Computed values

Mo6CuSe8 Chevrel phase by r²SCAN => magnetic moment 0.0 μB per atom
IrWB (#62) by r²SCAN => magnetic moment 0.0 μB per atom